Computed values

TiAlN2 (space group I41/amd, no. 141), one P atom captured by the N monovacancy, P coordination: 3 Al + 3 Ti | DFT-r2SCAN | ħω_min of the three P normal modes (frozen host) 55 meV | second-lowest of the three local vibrational mode energies of P (host atoms fixed) 61 meV | highest vibrational mode energy ħω of P (host atoms fixed) 65 meV
NbAl3 (niobium trialuminide) (space group I4/mmm, no. 139), one P atom captured by the Al monovacancy, minimum-energy V_Al site, local environment of P: 8 Al, 4 Nb | DFT-r2SCAN | ħω_min of the three P normal modes (frozen host) 28 meV | second-lowest of the three local vibrational mode energies of P (host atoms fixed) 29 meV | highest vibrational mode energy ħω of P (host atoms fixed) 29 meV
PtAl2 (platinum dialuminide) (space group Fm-3m, no. 225), one P atom captured by the Al monovacancy, P coordination: 4 Pt + 6 Al | DFT-r2SCAN | ħω_min of the three P normal modes (frozen host) 31 meV | second-lowest of the three local vibrational mode energies of P (host atoms fixed) 31 meV | highest vibrational mode energy ħω of P (host atoms fixed) 31 meV
Co (space group P63/mmc), P trapped at a vacancy, ferromagnetic, P next to 12 Co | RPBE | ħω_min of the three P normal modes (frozen host) 21 meV | second-lowest of the three local vibrational mode energies of P (host atoms fixed) 21 meV | highest vibrational mode energy ħω of P (host atoms fixed) 22 meV
ZrSi2 (zirconium disilicide) (space group Cmcm, no. 63), one P atom captured by the Si monovacancy, minimum-energy V_Si site, local environment of P: 2 Si, 6 Zr | DFT-r2SCAN | ħω_min of the three P normal modes (frozen host) 30 meV | second-lowest of the three local vibrational mode energies of P (host atoms fixed) 35 meV | highest vibrational mode energy ħω of P (host atoms fixed) 39 meV